PBEsol on HSE06 geometries run on ordered Hf0.5Zr0.5O2 (Pc, No. 7), O vacancy, polar orthorhombic phase, Hf and Zr in alternate (001) planes, charge -1, spin 1/2, on the O site with 2 Hf and 2 Zr at a mean 2.19 Å, about C1 symmetry, nucleus: Zr with 6 O at 2.10 to 2.42 Å, with the most spin (remark: not checked against measurements; the sign means little, as η is near 1) finished: ⁹¹Zr nuclear quadrupole coupling constant (NQCC) = -16.2 MHz
r2SCAN on HSE06 geometries run on monoclinic ZrO2 (P2_1/c, No. 14), O self-interstitial, charge +1, spin 1/2, about C1 symmetry, nucleus: Zr with 8 O at 2.07 to 2.59 Å, 2.59 Å from the atom with the most spin (remark: this charge is never the stable one) finished: ⁹¹Zr nuclear quadrupole coupling constant (NQCC) = -26.1 MHz, Voronoi spin population of the atom = -0.004 electrons